formula, space group, case, theory, remark, ⁹¹Zr Fermi contact term A_iso [MHz]
monoclinic ZrO2, P21/c, "interstitial H next to interstitial O, charge 0, spin 1/2, about C1 symmetry, nucleus: Zr with 8 O at 2.06 to 2.36 Å, 4.26 Å from the atom with the most spin", r2SCAN on HSE06 geometries, this charge is never the stable one; the isotropic part is numerically unsure by about 3 MHz; the isotropic part lacks core polarization; in a test radical the isotropic part was over 25% off the all-electron value, -5.15